According to GGA-PBEsol, YSi2TaO8 (#119) has a hole effective mass (harmonic mean over directions) of 2.417 m_0, a G_Hill of 98.83 GPa, a Young's modulus E in the Hill approximation of 257.3 GPa, an elastic stiffness coefficient c11 of 407.8 GPa, an elastic stiffness coefficient c12 of 61.25 GPa and an elastic stiffness coefficient c13 of 138.0 GPa.

According to GGA-PBEsol, P substituting for N (next to 3 Cr and 3 Ti) in CrTi2ZrN4 (R3m) (1 in 16) has an a-axis lattice constant of 3.068 Å, a unit cell dimension c of 29.32 Å, an average of the 6 shortest interatomic distances from the doping site of 2.338 Å and a volume change per atom of 2.933 %.

At the GGA-PBEsol level, Co substituting for Sn in ilmenite-type ZnSnO3 (R-3) (1 in 8) shows a total spin moment per cell of 1 μB and a maximum spin magnetic moment on a single atom of 0.727 μB.

According to HSEsol, a (1 0 0)-oriented surface of MgNb2Ir2 (#127) (film thickness 3.8 Å) has a theoretical energy gap of 0.00 eV.

At the rev-vdW-DF2 level, Sb4AsPTeS3 (#8) shows a formation energy per atom of -0.19 eV atom⁻¹.

At the AM05 level, a (100)-oriented film of VRh2 (thickness of about 10 Å, with substitution of the outermost Rh by Pt) shows a vacuum work function of 4.52 eV.

According to HSE, a neutral Se interstitial (Se_i) in Hf2Se3 (#11) (30-atom supercell) has a theoretical E_LUMO − E_HOMO of 0.000 eV.

At the GGA-PBEsol level, a (0 0 1)-oriented surface of Mg5In2Sn2 (#12) (film thickness 12.4 Å) shows a vacuum work function of 3.71 eV.

According to GGA-PBEsol, a (1 1 0)-oriented surface of Zn3Al (#123) (film thickness 11.8 Å) has a vacuum work function of 4.53 eV.

At the r²SCAN level, neutral antisite Sn on the In sublattice (Sn_In) (10-fold site) in Ba2Sr3In5Sn (#187) (relative to the pure elements, supercell of 33 atoms) shows an E_f of -0.22 eV.

According to HSE12s, a (1 1 0)-oriented surface of CaLaCuGa (#216) (film thickness 7.7 Å) (remark: doubtful: it includes the strain energy of another functional's geometry) has a specific surface energy of 0.82 J/m2.

According to PET-MAD-S 1.6 (machine-learned potential), a neutral Sc vacancy (next to 8 In and 4 Sc) in Sc3In2Al (P4/mmm) (24-atom cell, from the pure elements) has an E_f of 1.53 eV.

At the r²SCAN+D3(BJ)-ATM level, V substituting for Zr in a sheet of Hf3Zr2Se10 (1 in 4) (remark: doubtful) shows a vacuum work function of 5.91 eV.

At the r²SCAN level, Bi substituting for P in Cr6AlP (Pm-3) (1 in 4) shows a substitution energy of 4.52 eV.

At the r²SCAN+rVV10 level, Co substituting for Pd (site 4 of 4) in Fe2Pd9Bi (P4/mmm) (1 in 18) (remark: doubtful: it includes the strain energy of another functional's geometry) shows a substitution energy of 0.64 eV.

At the HSE level, a neutral vacant O site (Va_O) (site 1 of 4) in PdCuP2O7 (#5) (33-atom supercell) (remark: not the ground state) shows a total spin moment per cell of 3 μB and a maximum spin magnetic moment on a single atom of 0.812 μB.